First-principles data

half-Heusler LaPtBi (F-43m) was studied in r²SCAN, where its net magnetic moment equals 0.00 μB/atom.
rhombohedral ScNb3O6 (R-3c) was studied in HSE, where its electronic permittivity equals 8.74, its lowest optical vibration at Γ equals 85 cm⁻¹ and its highest vibration at Γ, with the longitudinal shift equals 742 cm⁻¹.
cubic NiB4O7 (F-43m) was studied in r2SCAN+U, where its bulk modulus equals 207 GPa.
Within r2SCAN+U, tetragonal VO(AsO4) (vanadyl arsenate) (P4/n) is found to have a shear modulus of 38 GPa and a Young's modulus of 86 GPa.
WMoS4 (P-6m2) was studied in HSE, where its complexity factor of the holes in HSE06 equals 1.0, its hole mass in HSE06, in the lightest direction equals 0.61 mₑ, its hole mass in HSE06, in the heaviest direction equals 0.84 mₑ, its least vertical distance from the holes' band to the next, near its edge, in HSE06 equals 0.67 eV, its assured complexity factor of the holes in HSE06 equals 1.0 and its assured density-of-states mass of the holes in HSE06 equals 0.67 mₑ.
Within Boltzmann equation in PET-OMat, on a structure that the potential relaxed and DFT didn't, tetragonal Ni4VO5 (I4/m) (temperature: 300) (remark: without scattering by spins) is found to have a mean lattice thermal conductivity at 300 K by the Boltzmann equation in a learned potential of 11.07 W/(m K), a lattice thermal conductivity in its best direction at 300 K by the Boltzmann equation in a learned potential of 11.16 W/(m K), a lattice thermal conductivity in its worst direction at 300 K by the Boltzmann equation in a learned potential of 10.90 W/(m K), a ratio of the best direction's lattice thermal conductivity to the worst's at 300 K by the Boltzmann equation in a learned potential of 1.02, a mean lattice thermal conductivity with one isotope of each element at 300 K by the Boltzmann equation in a learned potential of 11.20 W/(m K) and a lattice thermal conductivity along a at 300 K by the Boltzmann equation in a learned potential of 11.16 W/(m K).
Within r2SCAN+rVV10, the (111) face of tetragonal LiScAl2 (P4/mmm) is found to have a surface energy of 1.31 J/m2.
cubic CsCuWO4 (F-43m) was studied in r2SCAN+U, where its volume equals 23.1 Å³/atom.
Within r2SCAN, with a whole hole, tetragonal Cu2(NH3)4SO4 (I-42d) is found to have a cross-section at the first peak of the O K edge with a whole hole of 2.289 Mb, a first peak of the O K edge with a whole hole of 536.3 eV, a first inflection of the O K edge with a whole hole of 534.7 eV and a tallest peak of the O K edge with a whole hole of 536.3 eV.
Within PBE0, monoclinic Ba5Si8O21 (C2/c) is found to have a calculated least direct gap of 7.03 eV, a calculated band gap with spin-orbit coupling of 7.03 eV, a density of 3.85 g/cm³ and an energy above competing phases of 4 meV/atom. Experimentally, Ba5Si8O21 (C2/c) has a density of 3.93 g/cm³ (Eu-doped).
monoclinic TlSn2Br5 (P21/c) was studied in r2SCAN+rVV10, where its net magnetic moment equals 0.00 μB/atom.
Within r²SCAN, Ca3Tm12H4O12F14 (P-3m1) (remark: 4f moments left out) is found to have a net magnetic moment of 0.00 μB/atom.
rhombohedral Ca2Lu3N4 (R-3m) was studied in GGA-PBEsol, where its formation energy equals -1.55 eV/atom.
Within r2SCAN+rVV10, rhombohedral GeSbAsTe (R3m) is found to have a net magnetic moment of 0.00 μB/atom.
The (101) face of tetragonal Nb4WSi3 (I4/mcm) was studied in r²SCAN, where its surface energy equals 2.39 J/m2.
Within HSE, tetragonal ZnSe (zinc selenide) (P42/mnm) is found to have a calculated band gap of 2.61 eV. Experimentally, ZnSe (zincblende, F-43m) has a band gap of 2.67 eV.
AgCuZnAlS4 (I-4) was studied in r2SCAN+rVV10 (remark: the magnetic order is undecided), where its largest atomic moment equals 0.21 μB, its magnetisation equals 0.00 T, its size of the spin polarisation at Fermi level equals 0.00 % and its lead of parallel spins over the best other order equals -3 meV per magnetic atom.
Within Boltzmann equation in r2SCAN+rVV10, CuAsTeSe (Pnma) (temperature: 300) is found to have a mean lattice thermal conductivity at 300 K by the Boltzmann equation in r2SCAN of 1.96 W/(m K), a lattice thermal conductivity in its worst direction at 300 K by the Boltzmann equation in r2SCAN of 0.84 W/(m K), a ratio of the best direction's lattice thermal conductivity to the worst's at 300 K by the Boltzmann equation in r2SCAN of 3.27, a mean width of the phonons, as a share of their frequency, at 300 K by the Boltzmann equation in r2SCAN of 3.05 % and a share of the lattice thermal conductivity that is tunnelling between modes at 300 K by the Boltzmann equation in r2SCAN of 5.57 %.
Within HSEsol, orthorhombic AuSi2P3 (Cmc21) (remark: without LO-TO splitting) is found to have a highest zone-center phonon frequency of 545 cm-1.
Within anisotropic Eliashberg theory in r2SCAN, hexagonal TcRu2RhB4 (P-6m2) (spin-orbit: if heavy) is found to have a superconducting temperature by anisotropic Eliashberg theory in r2SCAN, with any correction for spin-orbit coupling of 0.1 K.
Within r²SCAN, monoclinic Sc3SiSe2 (C2/c) is found to have a net magnetic moment of 0.00 μB/atom.
pyrochlore lanthanum hafnate (Fd-3m) (temperature: 300) was studied in HSE, where its lattice thermal conductivity along c at 300 K by the Boltzmann equation in HSE06 equals 2.50 W/(m K).
α-gallium(III) oxide (carriers: electrons) was studied in PBEsol, with HSE06's band energies, where its electron mobility from full matrix elements, along the best axis equals 430 cm²/(V s), its electron mobility in the basal plane, where the crystal is tetragonal, trigonal or hexagonal equals 430 cm²/(V s), its electron mobility along c, where the crystal is tetragonal, trigonal or hexagonal equals 380 cm²/(V s), its weighted electron mobility, the mobility times the density-of-states mass to the power 3/2 equals 55 cm²/(V s), its momentum relaxation time of electrons equals 63 fs and its size of the Seebeck coefficient with 10¹⁸ electrons per cm³, by that model equals 270 μV/K.
Within Boltzmann equation in r2SCAN+rVV10, trigonal YIn11N12 (P3m1) (remark: without scattering by electrons; metallic, and in good metals electrons carry most of the heat; the lattice part leaves out scattering by electrons, so may be too high) is found to have a ratio of the best direction's lattice thermal conductivity to the worst's at 300 K by the Boltzmann equation in r2SCAN of 1.93, a lattice thermal conductivity in its worst direction at 300 K by the Boltzmann equation in r2SCAN of 30.95 W/(m K), a mean lattice thermal conductivity at 300 K by the Boltzmann equation in r2SCAN of 50.14 W/(m K) and a mean lattice thermal conductivity in r2SCAN with dispersion forces at 300 K in grains of 20 nm of 9.14 W/(m K).
The (0001) face of rhombohedral BiAsTe3 (R3m) was studied in r2SCAN+rVV10, where its surface energy equals 0.17 J/m2.
Within r²SCAN, ZnSb3O8 (P-421m) is found to have a contrast of the reflectance between polarisations at 633 nm of 9 points, a mean ε2 of the transitions between bands from 800 to 2500 nm of 1.9, a mean absorption of a small sphere in water from 700 to 1350 nm of 9.4 μm² per μm³ and a mean absorption of a small sphere in water from 400 to 700 nm of 5.3 μm² per μm³.
Within r2SCAN+rVV10, orthorhombic Sc3S4 (Cmmm) is found to have a volume of 19.7 Å³/atom.
orthorhombic Cs2K3O (Immm) was studied in GGA-PBEsol, where its shear modulus equals 3 GPa and its Young's modulus equals 7 GPa.
Within r²SCAN, tetragonal ZnAl2SnSb4 (I-4) is found to have an energy above competing phases of 3 meV/atom.
monoclinic Na6Cd9TiSn2O18 (C2) (temperature: 300) was studied in r²SCAN, where its lattice thermal conductivity in its best direction at 300 K by the Boltzmann equation in r2SCAN equals 2.14 W/(m K), its mean lattice thermal conductivity with one isotope of each element at 300 K by the Boltzmann equation in r2SCAN equals 1.84 W/(m K), its share of the heat-carrying phonons' scattering that is by four-phonon collisions at 300 K by the Boltzmann equation in r2SCAN equals 14.9 %, its free path beyond which half of the heat is carried at 300 K by the Boltzmann equation in r2SCAN equals 12.3 nm, its lattice thermal conductivity along a at 300 K by the Boltzmann equation in r2SCAN equals 2.13 W/(m K) and its lattice thermal conductivity along b at 300 K by the Boltzmann equation in r2SCAN equals 2.01 W/(m K).
Within HSE, monoclinic Sm6ReO12 (P21/c) (remark: 4f levels left out) is found to have a calculated band gap of 2.16 eV.
Within r²SCAN, the (10-10) face of hexagonal YSF (yttrium fluorosulfide) (P63/mmc) is found to have an ionization energy of 6.49 eV.